Computed values

rhombohedral TaNi3 (R-3m), (0001)-oriented surface, 12.8 Å film
functional: SCAN+rVV10
density of states within about 0.2 eV of the Fermi level: 0.393 states/eV per atom

tetragonal TiTaNiAu (P4mm)
functional: PET-OMat-S (machine-learned potential)
formation energy: -0.34 eV per atom

T′-lanthanum cuprate, point defect Mo_La, 1 in 10
functional: hybrid DFT (HSE06)
remark: doubtful
substitution energy: 3.79 eV

monoclinic Ti3V2C5 (C2/m), neutral point defect Va_V, 30-atom cell
functional: DFT (r2SCAN)
mean outward shift of the defect site's first shell of neighbours: 0.085 Å
largest shift of a host atom: 0.118 Å

monoclinic ZnBi2F8 (C2/m), (010)-oriented surface, 11.0 Å film
functional: hybrid DFT (HSE06)
mean distance to the nearest neighbour: 2.120 Å
distance between the film's outermost nuclei: 9.880 Å
shortest distance between two atoms: 1.979 Å

trigonal PtBi2 (platinum dibismuthide) (P-3m1), neutral point defect O_i, 27-atom cell
functional: DFT-PBEsol
density of states within about 0.4 eV of the Fermi level: 0.503 states/eV per atom

LaRuIrAs2 (I-4m2)
functional: DFT-PBEsol
volume: 18.9 Å³ per atom

hexagonal TiTe2 (titanium ditelluride) (P63mc)
functional: vdW-DF3-opt1
remark: doubtful: it includes the strain energy of another functional's geometry
formation energy: -0.71 eV per atom
experiment: TiTe2 (P-3m1): formation enthalpy -50.9 kcal/mol

tetragonal RuSn2 (I4/mcm), point defect Pt_Sn, 1 in 16
functional: DFT (r2SCAN)
density of states within about 0.4 eV of the Fermi level: 0.607 states/eV per atom

tetragonal Ti2RuNi2Al5 (P4/mmm), (101)-oriented surface, 5.7 Å film
functional: DFT (r2SCAN)
mean distance to the nearest neighbour: 2.517 Å
distance between the film's outermost nuclei: 5.625 Å
shortest distance between two atoms: 2.394 Å

monoclinic YSc4In3N8 (P2/m), neutral point defect Va_In (site 2 of 2), 32-atom cell, from the pure elements
functional: DFT (LDA)
remark: doubtful: it includes the strain energy of another functional's geometry
formation energy: 5.26 eV

orthorhombic CaLaSi2 (Cmcm), (001)-oriented surface, 6.6 Å film
functional: BLYP
density of states within about 0.2 eV of the Fermi level: 0.413 states/eV per atom

tetragonal PtPd3 (I4/mmm), neutral point defect C_i, 32-atom cell, Pd-rich
functional: DFT-PBEsol
formation energy: 0.76 eV

orthorhombic AuGaSe2 (Pna21)
functional: hybrid DFT (HSE06)
lattice constant a: 6.802 Å
lattice constant b: 8.848 Å
lattice constant c: 6.795 Å
density: 6.896 g/cm³
mean distance to the nearest neighbour: 2.428 Å
shortest distance between two atoms: 2.417 Å

rhombohedral Mg4PtSi2 (R-3m)
functional: hybrid DFT (HSE06)
density of states within about 0.4 eV of the Fermi level: 0.300 states/eV per atom

tetragonal CrRu2Zn (P4/mmm), (110)-oriented surface, 8.1 Å film
functional: DFT-PBEsol
work function: 4.92 eV